{"formula": "PtS2O6F2", "sg": "#147", "xc": "r2SCAN+rVV10", "shear modulus μ [GPa]": 12.7, "Young's modulus E [GPa]": 32.4, "ν": 0.28, "crystallographic density D_x [g/cm3]": 4.34, "bulk modulus of elasticity [GPa]": 23.7, "universal anisotropy": 1.4}
{"formula": "Hg6As2Br2Cl", "sg": "P-1", "xc": "r2SCAN+rVV10", "arsenic electric field gradient (V_zz) [×10²¹ V/m²]": 3.97, "EFG asymmetry (As)": 0.78, "magnitude of e²qQ/h at the As site [MHz]": 29.8, "max. NQR freq. (As) [MHz]": 16.4, "bromine electric field gradient (V_zz) [×10²¹ V/m²]": 33.3, "EFG asymmetry (Br)": 0.20}
{"formula": "Y2Ir2Ga", "sg": "#15", "xc": "r2SCAN meta-GGA", "perceptual lightness L*": 74, "CIELAB a*": 1, "b* value": 1, "chroma (C*_ab)": 2}
{"formula": "GaGeS3", "sg": "#12", "xc": "r2SCAN+rVV10", "Pugh's ratio B/G": 1.65, "longitudinal sound velocity v_L [km s⁻¹]": 3.59, "transverse speed of sound [km s⁻¹]": 2.08, "mean acoustic wave velocity [km s⁻¹]": 2.31, "Debye temp. [K]": 246, "minimum lattice contribution to the thermal conductivity [W/(m K)]": 0.55}
{"formula": "Ag6Mo2O7ClF3", "sg": "#156", "xc": "HSE06 hybrid DFT", "theoretical E_g [eV]": 3.14}
{"formula": "Ca2Co3Rh2B4", "sg": "#69", "xc": "r2SCAN meta-GGA", "plasma frequency ω_p [eV]": 3.04, "root-mean-square Fermi velocity [×10⁵ m/s]": 3.20, "ρ·λ [×10⁻¹⁶ Ω m²]": 19.1, "lowest free-carrier plasma energy [eV]": 2.54, "max. plasma freq. [eV]": 3.68, "ρλ along the most favorable axis [×10⁻¹⁶ Ω m²]": 13.9}
{"formula": "Ti5Sn2Sb", "sg": "#55", "xc": "r2SCAN meta-GGA", "Sb 5s orbital occupancy per atom": 1.5, "occupied Sb 5s band center relative to the Fermi level [eV]": -10.57, "Sb 5p orbital occupancy per atom": 3.7, "occupied Sb 5p band center relative to the Fermi level [eV]": -3.98}
{"formula": "CrTi4Se8", "sg": "R-3m", "xc": "r2SCAN meta-GGA", "electronic density of states at the Fermi level N(E_F) [per eV per atom]": 0.47}
{"formula": "V4W3Cr2", "sg": "#12", "xc": "r2SCAN meta-GGA", "ε_2 at 3 eV excluding the intraband (Drude) term": 22, "ε_2 at 5 eV excluding the intraband (Drude) term": 18}
{"formula": "Zr5Ge2As", "sg": "I4/mcm", "xc": "r2SCAN meta-GGA", "plasma frequency ω_p [eV]": 2.61, "root-mean-square Fermi velocity [×10⁵ m/s]": 2.80, "ρ·λ [×10⁻¹⁶ Ω m²]": 21.8, "lowest free-carrier plasma energy [eV]": 1.79, "max. plasma freq. [eV]": 2.94, "ρλ along the most favorable axis [×10⁻¹⁶ Ω m²]": 17.5}
{"formula": "NaCeTeS", "sg": "#160", "xc": "r2SCAN+rVV10", "Ce 5d orbital occupancy per atom": 1.8, "Ce 4f orbital occupancy per atom": 1.2, "centroid of the occupied Ce 4f PDOS (E_VBM = 0) [eV]": -0.22, "Te 5s orbital occupancy per atom": 1.7, "centroid of the occupied Te 5s PDOS (E_VBM = 0) [eV]": -10.62, "Te 5p orbital occupancy per atom": 4.7}
{"formula": "In5Sn4Bi", "sg": "#123", "xc": "r2SCAN meta-GGA", "d_NN(In–Sn) [Å]": 3.28, "d_NN(In–Bi) [Å]": 3.42}
{"formula": "BaAgAu2Si", "sg": "#123", "xc": "r2SCAN meta-GGA", "formation energy from the elements [eV atom⁻¹]": -0.39}
{"formula": "Rh7Ge", "sg": "#225", "xc": "r2SCAN meta-GGA", "average Bader volume of Rh [Å3]": 14.0, "average Bader volume of Ge [Å3]": 12.1}
{"formula": "NaTl4Cl5", "sg": "C2/m", "xc": "r2SCAN+rVV10", "V/N [Å³ per atom]": 29.6}
{"formula": "AuRhSe4", "sg": "#10", "xc": "r2SCAN meta-GGA", "smallest selenium–selenium separation d_min [Å]": 2.42, "d_NN(Rh–Se) [Å]": 2.49, "d_NN(Au–Se) [Å]": 2.51}